VN in P6̄m2, vacancy-assisted Al migration, replacing vanadium, with a vanadium-site vacancy as its partner by RPBE on r2SCAN geometries (remark: not checked against measurements; a structure wasn't relaxed in its final electronic state; activation energies built on it missed their lab check) -> migration energy in the (001) plane 2.48 eV, upper bound on the 3D migration barrier 2.92 eV, energy of the highest solute–vacancy exchange transition state above the lowest-energy solute–vacancy pair 1.23 eV
WC in P6̄m2, vacancy-assisted Si migration, replacing carbon, with a carbon-site vacancy as its partner by r2SCAN (remark: not checked against measurements; activation energies built on it missed their lab check) -> migration energy in the (001) plane 3.69 eV, upper bound on the 3D migration barrier 6.80 eV, energy of the highest solute–vacancy exchange transition state above the lowest-energy solute–vacancy pair 2.36 eV
WSi2 in I4/mmm, Ru migration by the interstitial mechanism by RPBE on r2SCAN geometries (remark: not checked against measurements) -> migration energy in the (001) plane 2.76 eV, Em (3D) 2.98 eV
β-Si₃N₄, Crᵢ diffusion, path: the lowest for long-range travel along one line, charge +2 by r2SCAN (remark: not checked against measurements) -> Em 0.33 eV, migration volume (positive if pressure raises the barrier) 0.5 Å3
CuAl₂ in I4/mcm, vacancy-assisted Ag migration, replacing aluminum, with an aluminum-site vacancy as its partner by r2SCAN (remark: not checked against measurements; activation energies built on it missed their lab check) -> migration energy in the (110) plane 0.84 eV, upper bound on the 3D migration barrier 1.24 eV, energy of the highest solute–vacancy exchange transition state above the lowest-energy solute–vacancy pair 0.84 eV
zinc-blende GaP in F-43m, N migration by the interstitial mechanism, path: the lowest for long-range travel, charge -1 by HSE06 (remark: not checked against measurements) -> Em 2.07 eV, migration volume (positive if pressure raises the barrier) 1.0 Å3, strain derivative of the migration barrier for biaxial strain in the (001) plane (tensile positive), minimum over orientations -27 meV/%, highest slope of migration energy vs. tensile biaxial strain in the (001) plane among hop orientations 35 meV/%, min. dE_m/dε over orientations (uniaxial stress ∥ [110], tensile ε > 0) -21 meV/%, (∂Em/∂ε)_max over orientations, uniaxial stress along [110], tension positive 55 meV/%
HfZrO₄ in Pc, Gaᵢ diffusion, an ordered alloy, path: the lowest for long-range travel along one line, charge +1 by HSE06 (remark: not checked against measurements) -> Em 1.69 eV
Rh surface vacancy on MnP-structured RhSi(101) with mixed Rh–Si termination, as-cleaved surface cell kept, top atoms shifted to the lowest minimum found by PBEsol (remark: the same calculation in r2SCAN missed its lab check on pure metals' adatoms; a lower path may exist) -> hopping barrier along [010] 1.91 eV, E_f + Em, diffusion ∥ [010], stoichiometric, 300 °C 3.16 eV, energy barrier to migration at right angles to [010] 2.90 eV, activation energy for diffusion perpendicular to [010] (formation + migration), stoichiometric crystal at 300 °C 4.15 eV
diamond (C), Oᵢ diffusion, path: the lowest for long-range travel, charge 0 by PBEsol -> Em 2.88 eV
diffusion of the interstitial H along the Σ13 (510)[001] symmetric tilt grain boundary in rock-salt TiN by PBEsol (remark: not checked against measurements; a path might leave an antisite behind) -> migration barrier Em, [15̄0] direction 2.94 eV, migration barrier along the easiest direction, referenced to bulk 0.60 eV, migration barrier in the easiest direction minus the bulk's, plus the segregation energy -2.16 eV
wurtzite AlN in P63mc, Fe migration by the vacancy mechanism, path: the lowest for long-range travel within one plane, on Al's site, paired with a vacancy of Al, charge -3 by HSE06 (remark: not checked against measurements) -> Em 2.35 eV
rutile GeO₂, Cᵢ diffusion, path: the lowest for long-range travel along one line, charge +4 by HSE06 (remark: not checked against measurements) -> Em 1.29 eV, migration volume (positive if pressure raises the barrier) 0.3 Å3, dE_m/dε for in-plane biaxial strain, (001) plane (ε > 0 in tension) 146 meV/%, min. dE_m/dε over orientations (uniaxial stress ∥ [100], tensile ε > 0) 8 meV/%, (∂Em/∂ε)_max over orientations, uniaxial stress along [100], tension positive 73 meV/%
TiB₂ in P6/mmm, vacancy-assisted Co migration, replacing titanium, with a titanium-site vacancy as its partner by r2SCAN (remark: not checked against measurements; activation energies built on it missed their lab check) -> migration energy in the (001) plane 5.03 eV, upper bound on the 3D migration barrier 8.74 eV, energy of the highest solute–vacancy exchange transition state above the lowest-energy solute–vacancy pair 2.17 eV
NiSi in Pnma, Ti migration by the interstitial mechanism, axes b < a < c by PBEsol on r2SCAN geometries (remark: not checked against measurements) -> activation energy for migration in the [010] direction 2.25 eV, migration energy in the (001) plane 2.46 eV, Em (3D) 2.46 eV, dissolution energy of Ti at the rate-limiting saddle point (reference: bulk titanium) 4.06 eV, energy cost of the true interstitial over the most stable form, where it replaces a host atom on its site 1.35 eV, diffusion barrier between interstitial sites, excluding paths that rest on a host atom's site 0.90 eV
diffusion of the Al self-interstitial along the coincidence interface of Al-terminated θ-CuAl2(001) with TiN(001), near-coincidence 1:4 cell, rotated through 0°, TiN layer under 0.3% and 0.3% in-plane strain by RPBE (remark: the same calculation in r2SCAN missed its lab check; an idealized interface; the defect's lowest form includes an antisite, and might come apart) -> migration barrier Em, [010] direction 0.26 eV, migration barrier Em, [1̄00] direction 0.26 eV, migration barrier along the easiest direction, referenced to bulk -0.46 eV, migration barrier in the easiest direction minus the bulk's, plus the segregation energy -1.40 eV
body-centered cubic Mo, W–vacancy pair moving on the Mo sublattice, path: the lowest for long-range travel by r2SCAN -> Em 1.71 eV